According to SG4, La3 Ru2 Zn4 (space group C2/m, #12) has an electronic density of states near the Fermi level (within about 0.2 eV) of 0.599 states/eV per atom. According to DFT (PBEsol), Hf1 P1 Sc1 (space group P4/nmm, #129) has an electronic density of states near the Fermi level (within about 0.2 eV) of 0.825 states/eV per atom, a modulus of rigidity (Hill average) of 60.80 GPa, a modulus of elasticity (Hill average) of 156.0 GPa, an elastic stiffness coefficient c11 of 159.3 GPa, an elastic stiffness coefficient c12 of 99.67 GPa and an elastic stiffness coefficient c13 of 81.25 GPa. According to DFT (PBEsol), Co1 Rh2 (space group C2/m, #12) (+1.5% strain along the [010] axis, no transverse cell relaxation) has an electronic density of states near the Fermi level (within about 0.2 eV) of 1.420 states/eV per atom, a spin polarization near the Fermi level of 11.30 %, a maximum local spin moment of 1.884 μ_B, a strain-induced change in total energy of 3.638 meV/atom and a tension-positive uniaxial stress of 6.296 GPa. At the HISS level, Mn1 Ni7 (space group P-6m2, #187) shows an electronic density of states near the Fermi level (within about 0.2 eV) of 0.205 states/eV per atom, a spin polarization near the Fermi level of -17.76 % and a maximum local spin moment of 4.105 μ_B. At the HSEsol level, cubic Pt₃Al ((111)-plane biaxial strain: +2%) shows an electronic density of states near the Fermi level (within about 0.2 eV) of 0.492 states/eV per atom and a Fermi velocity averaged over the Fermi surface of 5.422 10⁵ m/s. According to PBEsol+SOC, Al1 N1 Y3 (space group Pm-3m, #221) has an electronic density of states near the Fermi level (within about 0.2 eV) of 0.380 states/eV per atom. According to DFT (PBEsol), In1 Pd3 (space group Fm-3m, #225) has an electronic density of states near the Fermi level (within about 0.2 eV) of 0.400 states/eV per atom and a Fermi velocity averaged over the Fermi surface of 6.685 10⁵ m/s. At the rev-vdW-DF2 level, Ni2 O5 Pb3 (space group Cmmm, #65) shows an electronic density of states near the Fermi level (within about 0.2 eV) of 0.555 states/eV per atom and a maximum local spin moment of 0.234 μ_B. According to DFT (PBEsol), N3 Nb2 Ta1 (space group Immm, #71) has an electronic density of states near the Fermi level (within about 0.2 eV) of 0.443 states/eV per atom. According to DFT-LDA, Ag1 Co4 (space group I4/m, #87) ((001)-plane biaxial strain: +1.5%) has an electronic density of states near the Fermi level (within about 0.2 eV) of 1.009 states/eV per atom, a spin polarization near the Fermi level of -67.96 % and a maximum local spin moment of 1.624 μ_B. According to rev-vdW-DF2, Hf1 Pt3 (space group Pm-3m, #221) (at the lattice parameters of CrPt₃) has an electronic density of states near the Fermi level (within about 0.2 eV) of 0.076 states/eV per atom, a modulus of rigidity (Hill average) of 164.7 GPa, a modulus of elasticity (Hill average) of 431.4 GPa, an elastic stiffness coefficient c11 of 542.1 GPa, an elastic stiffness coefficient c12 of 295.8 GPa and an elastic stiffness coefficient c44 of 200.0 GPa. According to DFT-LDA, S2 Se2 Ti1 Zr1 (space group P-3m1, #164) has an electronic density of states near the Fermi level (within about 0.2 eV) of 0.248 states/eV per atom. According to optB86b-vdW, Se4 Y3 (space group R-3m, #166) has an electronic density of states near the Fermi level (within about 0.2 eV) of 0.276 states/eV per atom. According to DFT-LDA, In2 Ni3 Sn3 (space group R-3m, #166) has an electronic density of states near the Fermi level (within about 0.2 eV) of 0.493 states/eV per atom. According to r2SCAN+rVV10, CsCl-type RhIn (+0.5% [111] uniaxial strain) has an electronic density of states near the Fermi level (within about 0.2 eV) of 0.581 states/eV per atom, a Fermi velocity averaged over the Fermi surface of 3.904 10⁵ m/s, a strain-induced change in total energy of 0.266 meV/atom and a tension-positive uniaxial stress of 1.066 GPa. According to DFT (PBEsol), Al2 Bi1 Ga3 P4 (space group R3m, #160) has an electronic density of states near the Fermi level (within about 0.2 eV) of 0.130 states/eV per atom.